First-principles data

Formula	Space group	Case	Functional	Remark	Result
cadmium-doped germanium (Fd-3m) with a substitutional dopant concentration of 6.8×10²⁰ cm⁻³ (1.56 at.%)	-	periodic arrangement of neutral dopant atoms, undoped bulk r2SCAN cell dimensions, without spin-orbit coupling, E<sub>CBM</sub> evaluated at L	r2SCAN	not checked against measurements	hole–dopant scattering potential (rms matrix element × cell volume) for states 0.55 Å⁻¹ apart and 0.38 eV from the band edge 180 eV Å³
gaseous Hf(NMe2)	-	name: (dimethylamido)hafnium	G0W0@ωB97X-D3(BJ)//ωB97X-D3(BJ)	not checked against measurements	binding energy of occupied level 13, counted from the highest, with levels of like energy grouped 27.4 eV; binding energy of occupied level 14, counted from the highest, with levels of like energy grouped 39.6 eV
clean (111) surface of platinum	-	band of the Mo-O stretch of O bonded to Mo (one mode per cell) at the reacting site after the step MoO2Cl2 → MoO2Cl* + Cl*, cell area 1.1 nm²	rev-vdW-DF2	not checked against measurements; the product may have lower forms	infrared band strength per cell for out-of-plane polarisation 19 km/mol
aqueous cleavage of the Si-Si bond of Si(OH)3-SiH2PH2 (a cluster model of phosphorus-doped silicon) by HF	-	3 extra explicit H2O, [etchant] = 1 M, associative pathway	LC-ωPBE-D3(BJ)/SMD//B3LYP-D4	this method missed its lab check	G<sub>rel</sub> of the reactant complex (RC) at 25 °C, with the infinitely separated reactants set to zero 21.5 kJ mol⁻¹; first transition-state free energy referenced to the reactants at infinite separation (silicon–fluorine bond formation, 25 °C) 57.3 kJ mol⁻¹; ΔG of the first intermediate (adduct) vs. separated reactants at 25 °C 41.1 kJ mol⁻¹; relative Gibbs energy of TS2 (Si-Si cleavage, 25 °C, separated reactants = 0) 90.2 kJ mol⁻¹; second-intermediate free energy referenced to the free reactants (bond broken, entering group bonded to the centre, 25 °C) 72.6 kJ mol⁻¹; free energy of the H-transfer transition state TS3 relative to the isolated reactants at 25 °C 69.3 kJ mol⁻¹
ScAl7N8	Cm	Ca on Al's site, an ordered alloy, on the 2a site with 4 N neighbours at a mean 1.91 Å, with the pure elements as reservoirs	HSE06	not checked against measurements	formation energy (E<sub>F</sub> = E<sub>g</sub>/2) 2.50 eV; defect charge state q (E<sub>F</sub> at midgap) -1 e; charge-state +1 formation energy (E<sub>F</sub> at the VB maximum) 3.68 eV; charge-state 0 formation energy (E<sub>F</sub> at the VB maximum) 4.13 eV; charge-state -1 formation energy (E<sub>F</sub> at the VB maximum) 5.17 eV
bare Rh(111)	-	surface Rh atom (bonded to 9 Rh, and to C of the adsorbate; 0.1 Å above the adsorbate-free surface's top heavy atom; one of 2 alike) beside intact adsorbed HfCp(NMe2)3, coverage 1.01 per nm²	r2SCAN+rVV10	partly dissociated, with a bond stretched by over 18%	Rh-Rh bond length (min) 2.66 Å; upper end of the Rh–Rh bond-length range 2.76 Å; substrate–adsorbate bond distance d(Rh–C) 2.19 Å
aqueous cleavage of the Si-Si bond of SiH(OH)-Si on an edge of a ten-atom silicon cage capped with H, as on a (100) face (a cluster model of silicon), by water (helped by NH<sub>3</sub>)	-	direct reaction in 1 M etchant without forming an adduct, 3 extra explicit solvent waters	ωB97M-V/C-PCM//B3LYP-D4	this method missed its lab check	G<sub>rel</sub> of the reactant complex (RC) at 25 °C, with the infinitely separated reactants set to zero 24.2 kJ mol⁻¹; Gibbs free energy of TS1 (Si–O formation, Si–Si cleavage and H transfer) relative to the separated reactants at 25 °C 53.7 kJ mol⁻¹; Gibbs free energy of the intermediate (bond cleaved, new group on the central atom) relative to the separated reactants at 25 °C 19.4 kJ mol⁻¹; TS2 free energy referenced to the free reactants (H-transfer step, T = 25 °C) 39.5 kJ mol⁻¹; Gibbs free energy of the product complex relative to the separated reactants at 25 °C -49.1 kJ mol⁻¹
clean (111) surface of palladium	-	surface Pd atom (bonded to H and 9 Pd; level with the adsorbate-free surface's top heavy atom; one of 4 alike) beside reacted H2 (split into 2 × H (on Pd)), adsorbate coverage of 0.95 per nm²	PBEsol ΔSCF on r2SCAN+rVV10 geometries	other products may be lower	Pd 3d5/2 binding energy (referenced to the Fermi level, calibrated to one measured line) 335.00 eV; Pd 3d5/2 chemical shift referenced to the substrate's own Pd 3d5/2 line -0.08 eV
monoclinic hafnium oxide	-	silicon-tungsten pair (Si<sub>Hf</sub>–W<sub>Hf</sub>), M<sub>tot</sub> = 2 μ_B at q = 0, M<sub>tot</sub> = 1 μ_B at q = -1, metastable state at q = -1	HISS	-	mass-weighted displacement ΔQ between charge states 0 and -1 3.32 amu^½ Å; largest atomic displacement between the 0 and -1 charge states 0.18 Å
H-capped Si(110) with H bonded 1:1 to the top-layer Si atoms	-	N atom (in F2HN, which has no bond to the surface; bonded to H and 2 F; donating an H bond to F) of reacted NF3 (split into F2HN (with H from the slab, with no bond to the surface) and F (on Si)), adsorbate coverage of 0.80 per nm²	r2SCAN on r2SCAN+rVV10 geometries	other products may be lower	ground-state QTAIM charge of N 0.23 e
clean (0001) surface of ruthenium	-	band of the Ru-C stretch of CH bonded to two C and Ru (mixed with the skeletal bend at CH bonded to two C and Ru; one mode per cell) at the reacting site after the step C5H5* → C5H4* + H* (earlier: Cp is adsorbed alone), cell area 1.0 nm²	PBEsol	not checked against measurements; the product may have lower forms	infrared band strength per cell for out-of-plane polarisation 0.0 km/mol
non-crystalline In–Ga–Zn oxide with [In]:[Ga]:[Zn] = 1:3:6	-	O atom (bonded to 2 Ga and 1 Zn; 2.57 Å from the defect) at interstitial H (charge -1; as a hydroxyl; nearest metals Zn at 2.4 Å, In at 2.6 Å, Ga at 2.6 Å, Ga at 2.6 Å and Zn at 2.7 Å)	r2SCAN	not checked against measurements; a learned potential made the glass; metals trap two of the electrons, and in HSE06 such forms are almost never as stable as charge +1; without the cell's charged background, about 0.2 eV higher per unit of positive charge; with the core hole its sign may differ	O 1s XPS binding energy shift (initial-state approximation) referenced to the mean of all O sites in the defect-free film -0.14 eV; initial-state oxygen 1s core-electron binding energy minus that of the same atom without the defect -0.41 eV